Cr2Mg3O7 [Cmc21] / r²SCAN+U with independent particles and r²SCAN+U's gap / spread of the absorption onset energy E_onset between polarisations: 0.02 eV / electronic contribution to the relative permittivity at the independent-particle level: 7.21 / absorption coefficient at 589 nm: 21.86 per μm
V2O3 [Ibca] / r²SCAN+U with independent particles and r²SCAN+U's gap / spread of the absorption onset energy E_onset between polarisations: 0.12 eV / electronic contribution to the relative permittivity at the independent-particle level: 6.09 / absorption coefficient at 589 nm: 5.77 per μm
SrSn3S4 [R3m], gap: HSE06, wavelength: 589, thickness: 500 / r²SCAN with independent particles and HSE06's gap / spread of the absorption onset energy E_onset between polarisations: 0.10 eV / absorption coefficient at 589 nm: 10.54 per μm / maximum theoretical power conversion efficiency (PCE) of a solar absorber layer 500 nm thick: 28.6 % / electronic contribution to the relative permittivity at the independent-particle level: 9.23
V2HfO6 [Pbcn] / r²SCAN+U with independent particles and r²SCAN+U's gap / spread of the absorption onset energy E_onset between polarisations: 0.31 eV / electronic contribution to the relative permittivity at the independent-particle level: 7.32 / absorption coefficient at 589 nm: 10.11 per μm / maximum theoretical power conversion efficiency (PCE) of a solar absorber layer 30 nm thick: 4.9 %
Y4O4S3 [Cm] / r²SCAN with independent particles and HSE06's gap / spread of the absorption onset energy E_onset between polarisations: 1.21 eV / electronic contribution to the relative permittivity at the independent-particle level: 5.41 / maximum theoretical power conversion efficiency (PCE) of a solar absorber layer 500 nm thick: 1.1 % / absorption coefficient at 589 nm: 0.00 per μm
K3LuP2O8 [P-3], gap: HSE06, wavelength: 589, thickness: 500 / r²SCAN with independent particles and HSE06's gap / spread of the absorption onset energy E_onset between polarisations: 0.13 eV / absorption coefficient at 589 nm: 0.00 per μm / maximum theoretical power conversion efficiency (PCE) of a solar absorber layer 500 nm thick: 0.0 % / electronic contribution to the relative permittivity at the independent-particle level: 2.60 / reciprocal dispersive power: 72.5
Cs2LiNbTe4 [Fddd] / r²SCAN+rVV10 with independent particles and HSE06's gap / spread of the absorption onset energy E_onset between polarisations: 0.52 eV / electronic contribution to the relative permittivity at the independent-particle level: 5.82 / maximum theoretical power conversion efficiency (PCE) of a solar absorber layer 500 nm thick: 23.3 % / absorption coefficient at 589 nm: 6.85 per μm
CdAs2 [I4122] / r²SCAN+D4 with independent particles and HSE06's gap / spread of the absorption onset energy E_onset between polarisations: 0.25 eV / maximum theoretical power conversion efficiency (PCE) of a solar absorber layer 500 nm thick: 13.9 % / electronic contribution to the relative permittivity at the independent-particle level: 12.15 / absorption coefficient at 589 nm: 9.98 per μm; vs experiment: electronic permittivity = 10 (high-frequency reflectivity)
orthorhombic TiCaO3 [Pnma], gap: HSE06, wavelength: 589, thickness: 500 / r²SCAN with independent particles and HSE06's gap / spread of the absorption onset energy E_onset between polarisations: 0.02 eV / absorption coefficient at 589 nm: 0.00 per μm / maximum theoretical power conversion efficiency (PCE) of a solar absorber layer 500 nm thick: 0.0 % / electronic contribution to the relative permittivity at the independent-particle level: 4.97 / reciprocal dispersive power: 19.4; vs experiment: electronic permittivity = 6 (from n squared)
Mg2Cs2Te3 [C2/m] / r²SCAN+rVV10 with independent particles and HSE06's gap / spread of the absorption onset energy E_onset between polarisations: 0.43 eV / electronic contribution to the relative permittivity at the independent-particle level: 4.63 / maximum theoretical power conversion efficiency (PCE) of a solar absorber layer 500 nm thick: 4.2 % / absorption coefficient at 589 nm: 0.00 per μm
VLuO3 perovskite / r²SCAN+U with independent particles and r²SCAN+U's gap / spread of the absorption onset energy E_onset between polarisations: 0.41 eV / electronic contribution to the relative permittivity at the independent-particle level: 5.67 / absorption coefficient at 589 nm: 4.26 per μm / maximum theoretical power conversion efficiency (PCE) of a solar absorber layer 50 nm thick: 8.9 %
Ga2GeTe [I-42d], gap: G0W0, wavelength: 248, thickness: 500 / r²SCAN+rVV10 with independent particles and G0W0's gap / spread of the absorption onset energy E_onset between polarisations: 0.10 eV / absorption coefficient at 248 nm: 158.96 per μm / maximum theoretical power conversion efficiency (PCE) of a solar absorber layer 500 nm thick: 29.7 % / electronic contribution to the relative permittivity at the independent-particle level: 12.34
Fe7Zn2O12 [I41/amd] / r²SCAN+U with independent particles and r²SCAN+U's gap / spread of the absorption onset energy E_onset between polarisations: 0.02 eV / electronic contribution to the relative permittivity at the independent-particle level: 5.18 / absorption coefficient at 589 nm: 0.49 per μm / maximum theoretical power conversion efficiency (PCE) of a solar absorber layer 50 nm thick: 0.1 %
GaZnBaF7 [P21/c], gap: HSE06, wavelength: 589, thickness: 500 / r²SCAN with independent particles and HSE06's gap / spread of the absorption onset energy E_onset between polarisations: 0.18 eV / absorption coefficient at 589 nm: 0.00 per μm / maximum theoretical power conversion efficiency (PCE) of a solar absorber layer 500 nm thick: 0.0 % / electronic contribution to the relative permittivity at the independent-particle level: 2.26 / reciprocal dispersive power: 103.3
Zn3As2O8 [P21/c], gap: HSE06, wavelength: 589, thickness: 500 / r²SCAN with independent particles and HSE06's gap / spread of the absorption onset energy E_onset between polarisations: 0.22 eV / absorption coefficient at 589 nm: 0.00 per μm / maximum theoretical power conversion efficiency (PCE) of a solar absorber layer 500 nm thick: 0.0 % / electronic contribution to the relative permittivity at the independent-particle level: 2.97 / reciprocal dispersive power: 45.5
GeSi3 [I-42d] / r²SCAN with independent particles and G0W0's gap / spread of the absorption onset energy E_onset between polarisations: 0.27 eV / electronic contribution to the relative permittivity at the independent-particle level: 11.23 / maximum theoretical power conversion efficiency (PCE) of a solar absorber layer 500 nm thick: 4.3 % / absorption coefficient at 589 nm: 0.00 per μm
Na2NpSe3 [C2/m], gap: HSE06, wavelength: 248, thickness: 500 / r²SCAN+rVV10 with independent particles and HSE06's gap / spread of the absorption onset energy E_onset between polarisations: 0.12 eV / absorption coefficient at 248 nm: 53.35 per μm / maximum theoretical power conversion efficiency (PCE) of a solar absorber layer 500 nm thick: 15.0 % / electronic contribution to the relative permittivity at the independent-particle level: 5.60
Nd2(CN2)NCl [Cmmm], gap: HSE06, wavelength: 589, thickness: 500 / r²SCAN+rVV10 with independent particles and HSE06's gap / spread of the absorption onset energy E_onset between polarisations: 0.44 eV / absorption coefficient at 589 nm: 0.00 per μm / maximum theoretical power conversion efficiency (PCE) of a solar absorber layer 500 nm thick: 1.3 % / electronic contribution to the relative permittivity at the independent-particle level: 4.81 / reciprocal dispersive power: 19.3
wurtzite-stannite CdCu2SiSe4, gap: own, wavelength: 589, thickness: 500 / r²SCAN with independent particles and r²SCANh's gap / spread of the absorption onset energy E_onset between polarisations: 0.15 eV / absorption coefficient at 589 nm: 3.83 per μm / maximum theoretical power conversion efficiency (PCE) of a solar absorber layer 500 nm thick: 27.6 % / electronic contribution to the relative permittivity at the independent-particle level: 7.34
MgCaB2O5 [P21/c], gap: HSE06, wavelength: 589, thickness: 500 / r²SCAN with independent particles and HSE06's gap / spread of the absorption onset energy E_onset between polarisations: 0.37 eV / absorption coefficient at 589 nm: 0.00 per μm / maximum theoretical power conversion efficiency (PCE) of a solar absorber layer 500 nm thick: 0.0 % / electronic contribution to the relative permittivity at the independent-particle level: 2.73 / reciprocal dispersive power: 73.2
NbCuO3F [P-1] / r²SCAN+U with independent particles and r²SCAN+U's gap / spread of the absorption onset energy E_onset between polarisations: 0.32 eV / electronic contribution to the relative permittivity at the independent-particle level: 4.55 / absorption coefficient at 589 nm: 0.00 per μm / maximum theoretical power conversion efficiency (PCE) of a solar absorber layer 30 nm thick: 2.46 %
Al2ScCON [R-3m] / r²SCAN with independent particles and HSE06's gap / spread of the absorption onset energy E_onset between polarisations: 0.04 eV / electronic contribution to the relative permittivity at the independent-particle level: 6.00 / maximum theoretical power conversion efficiency (PCE) of a solar absorber layer 500 nm thick: 2.9 % / absorption coefficient at 589 nm: 0.01 per μm
BeZnTe2 [P-4m2] / r²SCAN with independent particles and HSE06's gap / spread of the absorption onset energy E_onset between polarisations: 0.32 eV / electronic contribution to the relative permittivity at the independent-particle level: 7.27 / maximum theoretical power conversion efficiency (PCE) of a solar absorber layer 500 nm thick: 3.7 % / absorption coefficient at 589 nm: 0.00 per μm
V5Mg8O16 [P1] / r²SCAN+U with independent particles and r²SCAN+U's gap / spread of the absorption onset energy E_onset between polarisations: 0.25 eV / electronic contribution to the relative permittivity at the independent-particle level: 4.89 / absorption coefficient at 589 nm: 0.89 per μm / maximum theoretical power conversion efficiency (PCE) of a solar absorber layer 50 nm thick: 4.2 %
ilmenite-type ZnTiO3 [R-3], gap: HSE06, wavelength: 589, thickness: 500 / r²SCAN with independent particles and HSE06's gap / spread of the absorption onset energy E_onset between polarisations: 0.07 eV / absorption coefficient at 589 nm: 0.00 per μm / maximum theoretical power conversion efficiency (PCE) of a solar absorber layer 500 nm thick: 0.0 % / electronic contribution to the relative permittivity at the independent-particle level: 4.78 / reciprocal dispersive power: 26.8
Ga2Se5 [I4/m], gap: HSE06, wavelength: 589, thickness: 500 / r²SCAN+rVV10 with independent particles and HSE06's gap / spread of the absorption onset energy E_onset between polarisations: 0.19 eV / absorption coefficient at 589 nm: 0.00 per μm / maximum theoretical power conversion efficiency (PCE) of a solar absorber layer 500 nm thick: 14.5 % / electronic contribution to the relative permittivity at the independent-particle level: 10.02
crednerite MnCuO2, gap: HSE06, wavelength: 589, thickness: 100 / r²SCAN+U with independent particles and HSE06's gap / spread of the absorption onset energy E_onset between polarisations: 0.13 eV / absorption coefficient at 589 nm: 0.00 per μm / maximum theoretical power conversion efficiency (PCE) of a solar absorber layer 100 nm thick: 8.4 % / electronic contribution to the relative permittivity at the independent-particle level: 5.76
InKO2 [R-3m], gap: own, wavelength: 589, thickness: 500 / r²SCAN with independent particles and r²SCANh's gap / spread of the absorption onset energy E_onset between polarisations: 0.03 eV / absorption coefficient at 589 nm: 0.00 per μm / maximum theoretical power conversion efficiency (PCE) of a solar absorber layer 500 nm thick: 0.0 % / electronic contribution to the relative permittivity at the independent-particle level: 3.49 / reciprocal dispersive power: 30.4
Cd3ZnTe4 [P-43m], gap: own, wavelength: 589, thickness: 500 / r²SCAN with independent particles and HSEsol's gap / spread of the absorption onset energy E_onset between polarisations: 0.00 eV / absorption coefficient at 589 nm: 4.04 per μm / maximum theoretical power conversion efficiency (PCE) of a solar absorber layer 500 nm thick: 28.0 % / electronic contribution to the relative permittivity at the independent-particle level: 7.37
Al2SiTe [P-3m1] / r²SCAN+rVV10 with independent particles and HSE06's gap / spread of the absorption onset energy E_onset between polarisations: 0.88 eV / electronic contribution to the relative permittivity at the independent-particle level: 10.31 / maximum theoretical power conversion efficiency (PCE) of a solar absorber layer 500 nm thick: 5.9 % / absorption coefficient at 589 nm: 5.10 per μm
chalcopyrite InLiTe2 / r²SCAN with independent particles and HSE06's gap / spread of the absorption onset energy E_onset between polarisations: 0.07 eV / electronic contribution to the relative permittivity at the independent-particle level: 6.47
TiO5S [Pnma], gap: HSE06, wavelength: 589, thickness: 500 / r²SCAN with independent particles and HSE06's gap / spread of the absorption onset energy E_onset between polarisations: 0.42 eV / absorption coefficient at 589 nm: 0.00 per μm / maximum theoretical power conversion efficiency (PCE) of a solar absorber layer 500 nm thick: 0.3 % / electronic contribution to the relative permittivity at the independent-particle level: 3.40 / reciprocal dispersive power: 18.0